Computed values

With rev-vdW-DF2, we obtain for the band of the Si-O stretch of O bonded to Hf and Si (mixed with the Si-O stretch of OH bonded to Si; antisymmetric Hf-O stretch of O bonded to Hf and Si; the lower in wavenumber of 2 such; one mode per cell) at the reacting site after the step O-H* + O-HfBr3* → (O)2HfBr2* + HBr (earlier: HfBr4 binds at O-H and loses Br as HBr) on amorphous SiO2 with 4.1 OH per nm² (1.5 nm² cell) (remark: not checked against measurements; one small patch, and a learned potential made the glass; the product may have lower forms) an integrated IR absorption intensity per cell, polarised along the surface normal of 4.3 km/mol.